Simulation summary

Formula, System, Theory, Remark, out-of-plane polar cation–anion displacement in cation layer 13 [Å], out-of-plane polar cation–anion displacement in cation layer 14 [Å], out-of-plane polar cation–anion displacement in cation layer 15 [Å], out-of-plane polar cation–anion displacement in cation layer 16 [Å], out-of-plane polar cation–anion displacement in cation layer 17 [Å]
(001)-oriented SrRuO3/P4mm-PbTiO3/SrRuO3 heterostructure with SrO-terminated electrodes under short-circuit boundary conditions, "17 cation planes thick, ending in TiO2, cubic perovskite SrRuO3 strained to fit the film, abrupt single-domain model, with Zr in place of all the outermost cations at its top interface, polarized away from the top interface, planes counted from the interface that the polarization points away from", r²SCAN+rVV10, not checked against measurements, 0.25, 0.31, 0.24, 0.29, 0.19